Task: estimate the DFT (LDA) result for C6H2F4O2 (space group P21/c).
Answer: computed direct band gap 2.738 eV